At the LC-ωPBE-D3(BJ)/SMD//B3LYP-D4 level, Si–O bond cleavage by aqueous HF2⁻ at SiF2-O in the SiF2O(SiH2O)2 ring (a cluster model of strained SiO2) (3 additional explicit water molecules, 1 M etchant, associative mechanism, second alternative to the lowest pathway found) (remark: this method missed its lab check) shows an activation free energy at 25 °C (largest rise from the reactants or any earlier minimum) of 25.8 kJ/mol.

According to PBE0-D3(BJ)/SMD//B3LYP-D4, Si–Ge bond cleavage in Si(GeH3)(OH)2-GeH3 (a cluster model of SiGe) by F⁻ in aqueous solution (with 3 extra explicit water molecules and 1 M etchant, via an associative route) (remark: this method missed its lab check; ωB97M-V's barriers for Ge and SiGe are far above those from measured etch rates) has an activation free energy at 25 °C (largest rise from the reactants or any earlier minimum) of 47.5 kJ/mol and a log10(k_Eyring/s⁻¹) per bond at 25 °C with 1 mol/L etchant of 4.5.

According to r2SCAN-D4/SMD//B3LYP-D4, the aqueous cleavage of the B-O bond of B(OH)2-OB(OH)2 (a cluster model of B2O3) by HF with H3O⁺ (3 further explicit waters, etchant at 1 mol/L, its parts already together, associative path) (remark: this method missed its lab check) has an activation free energy at 25 °C (largest rise from the reactants or any earlier minimum) of 45.1 kJ/mol and a log10(k_Eyring/s⁻¹) per bond at 25 °C with 1 mol/L pre-associated etchant of 4.9.

According to ωB97M-V/C-PCM//B3LYP-D4, the aqueous cleavage of the Si-O bond of Si(CH=CH2)(OH)2-OSiH3 (a cluster model of a low-k film or a silane's monolayer) by H3PO4 (with 3 extra explicit water molecules and 1 M etchant, via an associative route) (remark: this method missed its lab check) has an activation free energy at 25 °C (largest rise from the reactants or any earlier minimum) of 83.1 kJ/mol and a log10(k_Eyring/s⁻¹) per bond at 25 °C with 1 mol/L etchant of -1.8.

According to ωB97M-V/SMD//B3LYP-D4, Si-H scission by OH⁻ (aq., SiH2(GeH3)-H cluster for SiGe) (with 3 extra explicit water molecules and 1 M etchant, via an associative route) (remark: this method missed its lab check) has an activation free energy at 25 °C (largest rise from the reactants or any earlier minimum) of 67.8 kJ/mol, a log10(k_Eyring/s⁻¹) per bond at 25 °C with 1 mol/L etchant of 0.9 and a log10 of the bimolecular Eyring rate constant per bond (L mol⁻¹ s⁻¹, 25 °C, dilute limit) of 0.9.

According to DLPNO-CCSD(T)/CBS//B3LYP-D4 plus ωB97M-V/SMD solvation, cleavage of the Si–C bond in Si(OH)3-CH3, a molecular model of low-k organosilicate glass, by aqueous HF + H3O⁺ (with 3 extra water molecules treated explicitly, 1 mol L⁻¹ preassembled etchant, via an associative pathway) (remark: this method missed its lab check) has an activation free energy at 25 °C (largest rise from the reactants or any earlier minimum) of 165.7 kJ/mol and a log10(k_Eyring/s⁻¹) per bond at 25 °C with 1 mol/L pre-associated etchant of -16.2.

According to r2SCAN-D4/SMD//B3LYP-D4, the aqueous cleavage of the Ge-H bond of GeH(GeH3)2-H (a cluster model of germanium) by HF with H3O⁺ (with 3 extra waters treated explicitly, 1 mol L⁻¹ preassembled etchant, direct pathway involving no adduct) (remark: this method missed its lab check; ωB97M-V's barriers for Ge and SiGe are far above those from measured etch rates) has an activation free energy at 25 °C (largest rise from the reactants or any earlier minimum) of 121.1 kJ/mol and a log10(k_Eyring/s⁻¹) per bond at 25 °C with 1 mol/L pre-associated etchant of -8.4.

According to r2SCAN-D4/SMD//B3LYP-D4, the aqueous cleavage of the Si-N bond of Si(NH2)2F-NHSiH3 (a cluster model of silicon nitride) by water (helped by F⁻) (3 further explicit waters, etchant at 1 mol/L, an alternative to the lowest path found, associative path) (remark: this method missed its lab check; ωB97M-V's Si-N barriers are far below those from measured etch rates) has an activation free energy at 25 °C (largest rise from the reactants or any earlier minimum) of 63.6 kJ/mol.